Calculated properties

When the band of the rock of CH2 bonded to C and Si (mixed with the antisymmetric Si-O stretch of O bonded to C and Si; the higher in wavenumber of 2 such; one mode per cell) at the reacting site after the step O-H* + Si(nPr)(OMe)3 → O-Si(nPr)(OMe)2* + MeOH on SiO2(101) (α-cristobalite, 4.9 single silanols/nm²) (in-plane cell area of 1.6 nm²) is calculated with r2SCAN+rVV10 (remark: the product may have lower forms), the share of the named motion in the band is 24 %.